AlAs, Sr(Al) by HSE06 (remark: not converged with the cell's size; not checked against measurements) -> charge-state transition level (0/+) referenced to the VBM 0.42 eV, charge-state transition level (0/+) under the CBM 1.67 eV
surface reaction CH3CH(CH3)NCH(O)CHNCH(CH3)CH3_ads → CH3CH(CH3)NCHCHO_ads + CH3CH(CH3)N_ads over Ni(111) by r²SCAN+rVV10//rev-vdW-DF2 (remark: the same calculation in rev-vdW-DF2 missed its lab check) -> E_TS − E_IS, with the adsorbed reactant as initial state 0.72 eV